At the AM05 level, CdSiO3 (R32) (remark: doubtful) shows a direction-averaged hole mass mh (harmonic mean) of 1.287 m_0.
At the DFT (PBE) level, the (11-20) TaGe2Sb surface (R3m) (slab thickness = 5.5 Å) (remark: doubtful: it includes the strain energy of another functional's geometry) shows a surface energy of 0.61 J m⁻².
When CaO (Fm-3m) is measured, the band gap is 6.9 eV (rocksalt). At the HSE06@PBE level, rock-salt CaO (Fm-3m) shows a calculated bandgap of 5.63 eV.
According to PBE+D3(BJ), a germanium dopant on an indium site in CuInSe2 (R3m) (1 out of 7) has an electronic density of states near the Fermi level (within about 0.4 eV) of 0.173 states/eV per atom.
According to SevenNet-l3i5 (machine-learned potential), ZnMnTe2 (P312) (remark: not the ground state) has an elastic modulus C44 of 7.35 GPa and a largest normal-mode wavenumber at the simulation cell's Brillouin-zone center of 159.8 1/cm.
At the PBE+D3(BJ) level, an atomically thin sheet of FeS (P4/nmm) (number of layers: 3) (remark: doubtful) shows an average nearest-neighbor distance of 2.170 Å, a distance between the outermost atomic planes of 12.32 Å and an average layer spacing d_avg of 4.923 Å.
According to DFT (PBE), neutral carbon in an interstitial position in TiNbMo2 (C2/m) (pure-element reservoirs, 32-atom supercell) has a formation energy E_f of -0.25 eV.
At the DFT (PBE) level, Zr2Pt2SiGe3 (Pmm2) shows an electronic density of states near the Fermi level (within about 0.4 eV) of 0.497 states/eV per atom.
According to revPBE+D3(BJ), an atomically thin sheet of Cu2SeTe (Pmm2) (number of layers: 3) has a calculated bandgap of 0.00 eV.
At the MACE-MPA-0 (machine-learned potential) level, HfGeZrTiO8 (Pm) (remark: doubtful: the cell and its end members may not have kept one structure) shows an energy of mixing ΔE_mix (reference states: Hf2ZrTiO8 and Ge2ZrTiO8, both in space group P2/m) of 9.524 meV atom⁻¹.
According to DFT-LDA, the (11-20) SnP surface (P-3m1) (slab thickness = 8.3 Å) has a work function of 4.80 eV.
At the r2SCAN meta-GGA level, the (11-20) GaAlNP surface (R3m) (slab thickness = 5.2 Å) shows a work function of 4.61 eV.
At the PBEsol+D3(BJ) level, a nitrogen dopant on an oxygen site (6-fold site) in Mg2H2O3 (P-3m1) (1 out of 12) shows a total magnetization of the cell of 1 μ_B and a max. atomic spin moment ms of 0.276 μ_B.
At the MACE-MPA-0 (machine-learned potential) level, SnSi2Ge3 (P3m1) (remark: without LO-TO splitting) shows an ω_max(Γ) of 389 1/cm.
At the r2SCAN meta-GGA level, the (010) Fe6Co5Ni surface (Cmmm) (slab thickness = 5.9 Å) shows an average nearest-neighbor distance of 2.415 Å, a slab thickness d between the centres of the outermost atoms of 4.071 Å and a min. internuclear distance of 2.377 Å.
At the MACE-MPA-0 (machine-learned potential) level, a neutral sulfur-on-selenium antisite defect (next to 2 Ge and 1 Sn) in SnGeSSe (Pm) (pure-element reservoirs, 32-atom supercell) (remark: doubtful: it includes the strain energy of another functional's geometry) shows a formation energy E_f of -0.01 eV.
At the r2SCAN meta-GGA level, TiNbS4 (Cmmm) shows an electronic density of states near the Fermi level (within about 0.4 eV) of 0.445 states/eV per atom.
At the PET-OMat-S (machine-learned potential) level, Ni3Sn2Bi2 (C2/m) shows a lowest zone-center optical phonon frequency (negative if imaginary) of 71.45 1/cm.
According to DFT (PBEsol), the (100) NiCu surface (C2/m) (slab thickness = 16.2 Å) has a calculated bandgap of 0.00 eV.
At the DFT (PBE) level, WMo2 (Fmmm) shows an average volume per atom of 15.9 Å^3/atom.
According to DFT (PBEsol), a neutral Ni vacancy in PtCuNi (F-43m) (24-atom cell) has a mean radial displacement of the defect's first coordination shell (positive outward) of -0.158 Å and a maximum change in position of a host atom of 0.158 Å.
According to DFT (PBE), a tungsten dopant on a niobium site in TiNbCo4 (F-43m) (1 out of 4) has an electronic density of states near the Fermi level (within about 0.4 eV) of 1.544 states/eV per atom, an electron spin polarization in an energy window around EF of -10.84 % and a max. atomic spin moment ms of 0.434 μ_B.
At the DFT (PBEsol) level, a germanium dopant on a bismuth site (site 1 of 2) in ScBi2AlO6 (R3) (1 out of 6) shows a total magnetization of the cell of 1 μ_B and a max. atomic spin moment ms of 0.174 μ_B.
At the DFT (PBE) level, an antimony dopant on a silicon site in ZnSnSi2O7 (C2) (1 out of 6) (remark: doubtful) shows a total magnetization of the cell of 0.925 μ_B.